{"formula": "RuSi", "sg": "Pm-3m", "case": "under a constant hydrostatic pressure of 8 GPa, in tension along [100], other stresses relaxed, stress and strain counted from the hydrostatic state", "xc": "r2SCAN", "remark": "past the first instability in r2SCAN", "shortest Ru-Ru distance (among the unstrained crystal's neighbours, at the highest stress) [Å]": 2.81, "longest Ru-Ru distance (among the unstrained crystal's neighbours, at the highest stress) [Å]": 3.20, "shortest Si-Si distance (among the unstrained crystal's neighbours, at the highest stress) [Å]": 2.81, "longest Si-Si distance (among the unstrained crystal's neighbours, at the highest stress) [Å]": 3.20, "shortest Ru-Si distance (among the unstrained crystal's neighbours, at the highest stress) [Å]": 2.55, "longest Ru-Si distance (among the unstrained crystal's neighbours, at the highest stress) [Å]": 2.55}